First-principles data

Q: What does r2SCAN on r2SCAN+rVV10 geometries give for a T-phase (P42/nmc) ZrO₂ (112) film with 8 layers of metal ions and vacuum on both sides (3 adsorbed NH₃ per face per 37 Å² surface unit cell, indices based on a 3.6 × 3.6 × 5.2 Å unit cell) (remark: not checked against measurements; it may have no barrier to the lower form; some molecules are loosely bound and turn easily; sensitive to the arrangement of H; only metastable)?
A: The vacuum-level difference ΔE_vac between the two sides (absolute value) is 0.00 eV.

Task: estimate the HSE06 on r2SCAN+rVV10 geometries result for a T-phase (P42/nmc) Hf₀.₅Zr₀.₅O₂ (112) film with 8 layers of metal ions and vacuum on both sides (indices based on a 3.6 × 3.6 × 5.2 Å unit cell, layered Hf/Zr ordering, 1 adsorbed HF per face, 37 Å² surface cell) (remark: not checked against measurements; it may have no barrier to the lower form; sensitive to the arrangement of H; only metastable).
Answer: vacuum-level difference ΔE_vac between the two sides (absolute value) 0.11 eV